[r2SCAN meta-GGA] Si13As9 (P2/m): bulk modulus = 19 GPa